r2SCAN run on Ag2HgSiTe4 in I-4, temperature: 600, carriers: holes, doping: 19 finished: AMSET-calculated p-type mobility at 600 K along the axis with the second-highest mobility = 19 cm²/(V s), Fröhlich scattering fraction for holes in the impurity-free crystal at 600 K = 92 %, polar optical phonon scattering rate of holes in the pure crystal at 600 K = 119.5 per ps, AMSET-calculated mobility at 600 K for a hole concentration of 10¹⁹ cm⁻³ = 19 cm²/(V s), AMSET electrical conductivity at 600 K for a hole concentration of 10¹⁹ cm⁻³ = 30 S/cm, p-type PF_max (AMSET, best axis, 600 K) = 13.0 μW/(cm K²)
r2SCAN run on copper(I) sulfide in P43212, temperature: 600, carriers: holes, doping: 19 finished: AMSET-calculated p-type mobility at 600 K along the axis with the second-highest mobility = 9 cm²/(V s), Fröhlich scattering fraction for holes in the impurity-free crystal at 600 K = 87 %, polar optical phonon scattering rate of holes in the pure crystal at 600 K = 74.0 per ps, AMSET-calculated mobility at 600 K for a hole concentration of 10¹⁹ cm⁻³ = 6 cm²/(V s), AMSET electrical conductivity at 600 K for a hole concentration of 10¹⁹ cm⁻³ = 10 S/cm, p-type PF_max (AMSET, best axis, 600 K) = 40.8 μW/(cm K²)